First-principles data

r2SCAN+rVV10 gives the initially bare amorphous HfO2 surface at an adsorbed HCl coverage of 7.5 nm⁻² (surface unit cell of 1.20 nm²) (remark: a rebuilt layer, which a real surface needn't reach; one patch of a glass that a learned potential made) a shift of the vacuum level from the unmodified surface (against the potential deep in the slab) of 1.20 eV.
r2SCAN+rVV10 predicts that initially bare α-Al2O3(1-102), after replacing 1.6 O per nm² by S (surface unit cell of 1.22 nm²) has a shift of the vacuum level from the unmodified surface (against the potential deep in the slab) of 0.74 eV.
RPBE//r2SCAN+rVV10 predicts that fluorinated anatase TiO2(101), with 5.2 terminal F and 5.2 bridging F per nm², after adsorbing 3.4 HF per nm² (1.16 nm² cell) (remark: a rebuilt layer, which a real surface needn't reach) has a shift of the vacuum level from the unmodified surface (against the potential deep in the slab) of -0.16 eV.
RPBE//r2SCAN+rVV10 gives rearranged fluorinated wurtzite ZnO(10-10) with surface F, after HF adsorption to a coverage of 3.0 nm⁻² (surface unit cell of 1.34 nm²) (remark: a rebuilt layer, which a real surface needn't reach) a shift of the vacuum level from the unmodified surface (against the potential deep in the slab) of -0.53 eV.
rev-vdW-DF2//r2SCAN+rVV10 predicts that Ge(111) with a full H monolayer, one per outermost Ge, plus 7.2 adsorbed O per nm² (surface unit cell of 1.25 nm²) (remark: r2SCAN+rVV10 missed its lab check on level shifts) has a shift of the vacuum level from the unmodified surface (against the potential deep in the slab) of 0.47 eV.
rev-vdW-DF2//r2SCAN+rVV10 predicts that the clean AlN(10-10) surface after uptake of 4.3 F atoms/nm² (surface unit cell of 0.93 nm²) (remark: a rebuilt layer, which a real surface needn't reach) has a shift of the vacuum level from the unmodified surface (against the potential deep in the slab) of 1.85 eV.
r2SCAN+rVV10 gives initially bare β-Si3N4(10-10), after replacing 2.3 N per nm² by 3 Cl each (1.32 nm² cell) (remark: a rebuilt layer, which a real surface needn't reach) a shift of the vacuum level from the unmodified surface (against the potential deep in the slab) of 0.16 eV.
RPBE//r2SCAN+rVV10 predicts that initially bare GaN(10-10), after replacing 3.0 N per nm² by 3 F each (0.99 nm² cell) has a shift of the vacuum level from the unmodified surface (against the potential deep in the slab) of 3.19 eV.
rev-vdW-DF2//r2SCAN+rVV10 predicts that the initially bare amorphous InGaZnO4 surface at an adsorbed HBr coverage of 6.0 nm⁻² (surface unit cell of 1.16 nm²) (remark: a rebuilt layer, which a real surface needn't reach; one patch of a glass that a learned potential made) has a shift of the vacuum level from the unmodified surface (against the potential deep in the slab) of 0.15 eV.
RPBE//r2SCAN+rVV10 gives 4H-SiC(000-1), with one H on each top C atom, after replacing 9.2 H per nm² by F (0.98 nm² cell) (remark: a rebuilt layer, which a real surface needn't reach; on the hexagonally stacked one of this polytype's two terraces; r2SCAN+rVV10 missed its lab check on level shifts; this coverage is unstable against its neighbours, or a lower structure was missed) a shift of the vacuum level from the unmodified surface (against the potential deep in the slab) of 3.61 eV.
rev-vdW-DF2//r2SCAN+rVV10 predicts that initially bare Si0.5Ge0.5(100)-p(2×2) with buckled dimers after adsorption of 13.1 O per nm² (surface unit cell of 1.23 nm²) (remark: a rebuilt layer, which a real surface needn't reach; one random arrangement of the alloy; r2SCAN+rVV10 missed its lab check on level shifts) has a shift of the vacuum level from the unmodified surface (against the potential deep in the slab) of -0.46 eV.